We ran DFT-LDA on a neutral vacancy on the Se sublattice (VSe) in sulvanite-type TaCu3Se4 (32-atom simulation cell, with respect to the elemental phases) (remark: doubtful: it includes the strain energy of another functional's geometry) and found that its defect formation energy is 4.3 eV.

When a substitutional Cd impurity at the In site (CdIn) (next to 1 In and 3 Se) in In2SeS in P-6m2 (1 of 16 replaced) is calculated with PBE+D3(BJ), the lattice constant a is 3.967 Å, the lattice constant c is 16.22 Å, the mean distance from the doped site to its 4 nearest neighbours is 2.657 Å and the change in volume per atom is -0.535 %.

We ran r2SCAN meta-GGA on a substitutional B impurity at the C site (BC) in ZrHfC2 in R-3m (1 of 32 replaced) (remark: doubtful) and found that its substitution energy is 1.5 eV.

When the (11-20) surface of FePd in R-3m (6.7 Å film) is calculated with SevenNet-l3i5 (machine-learned potential), the surface energy is 1.6 J/m2.

When alpha-PbO2-type GeO2 is calculated with LAK (remark: doubtful: it includes the strain energy of another functional's geometry), the energy of formation is -1.9 eV/atom. Experiment gives GeO2 (amorphous) a formation enthalpy of -539.39 kJ/mol, or -1.8635 eV/atom (298 K).

We ran r2SCAN meta-GGA on a neutral Mn-on-Mg antisite in MgMnO2 in C2/m (32-atom cell) and found that its net spin moment of the cell is 5 μB and its largest spin moment on one atom is 4.484 μB.

We ran PW91 on Cs2Se3 in Cmc21 and found that its theoretical band gap is 0.8 eV.

When a neutral vacancy on the Zr sublattice (VZr) in Ti3ZrN4 in Pm-3m (32-atom simulation cell, with respect to the elemental phases) is calculated with DFT (PBEsol), the defect formation energy is 4.0 eV.

When a neutral vacancy on the Y sublattice (VY) in orthorhombic NiYO3 (40-atom simulation cell, with respect to the elemental phases) is calculated with r2SCAN meta-GGA (remark: doubtful: it includes the strain energy of another functional's geometry), the defect formation energy is 12.8 eV.

We ran PET-MAD-S 1.6 (machine-learned potential) on PbSrTl2I6 in C2/m and found that its shear modulus (Hill average) is 6.55 GPa, its Young's modulus (Hill average) is 17.28 GPa, its highest zone-centre vibration of the computed cell is 131.0 cm⁻¹, its energy of mixing from TlPbI3 and TlSrI3 in the Cmcm structure is -1.175 meV/atom, its Poisson's ratio (Hill average) is 0.318 and its longitudinal speed of sound in a polycrystal is 2.084 km/s.

When the (100) surface of NbTaAsP in Imm2 (6.7 Å thick layer) is calculated with DFT (PBE), the work function is 4.7 eV.

When a neutral vacancy on the S sublattice (VS) in hexagonal ZnS (supercell of 36 atoms) is calculated with DFT (PBE), the mean outward shift of the defect site's first shell of neighbours is -0.202 Å and the largest shift of a host atom is 0.628 Å.

We ran PET-OMAD-S (machine-learned potential) on Cd2BaSb2 in P-3m1 and found that its volume is 31 Å³/atom.

When a (100)-oriented film of BiIn (approximately 12 Å thick, with Sb on the outermost Bi sites) is calculated with DFT (PBEsol), the mean distance to the nearest neighbour is 3.017 Å, the height between the outermost atoms is 9.587 Å and the distance from a replaced site to the nearest atom of the rest of the film is 2.943 Å.

When the (100) surface of TiMo5 in P2/m (5.5 Å film) is calculated with DFT (PBE), the surface energy is 3.2 J/m2.

When a neutral vacancy on the In sublattice (VIn) (site 2 of 3) in AlIn3N4 in Pm (32-atom simulation cell, with respect to the elemental phases) is calculated with r2SCAN+rVV10 (remark: doubtful: it includes the strain energy of another functional's geometry), the defect formation energy is 6.5 eV.

When a neutral vacancy on the Te sublattice (VTe) in Cd4TeSe3 in P-43m (supercell of 32 atoms) is calculated with HSE06@PBE, the theoretical widest gap near the Fermi level is 1.886 eV and the theoretical gap between filled and empty levels is 1.886 eV.

We ran PBE+D3(BJ) on HgZnSSe in P3m1 and found that its volume is 25 Å³/atom.

When Al2NP in P3m1 is calculated with DFT (PBEsol), the lattice constant a is 3.455 Å and the lattice constant c is 5.780 Å.

When FeMnBa2O6 in P4/mmm is calculated with DFT (PBEsol), the energy of formation is -2.1 eV/atom.

We ran DFT (PBEsol) on the (010) surface of Pt2GeSi in P21/m (3.7 Å thick layer) and found that its density of states within about 0.2 eV of the Fermi level is 0.587 states/eV per atom.

We ran MACE-MPA-0+D3(BJ) (machine-learned potential) on a neutral O vacancy (next to 2 Hf) in HfZrO4 in P-4m2 (24-atom cell, from the pure elements) and found that its defect formation energy is 6.1 eV.

When HAl5O8 in P63mc is calculated with MS2, the theoretical widest gap near the Fermi level is 5.497 eV and the theoretical gap between filled and empty levels is 5.497 eV.

When a neutral vacancy on the O sublattice (VO) (3-fold site) in gamma-HMnO2 in P21/c (32-atom simulation cell, with respect to the elemental phases) is calculated with DFT (PBEsol), the defect formation energy is 4.0 eV.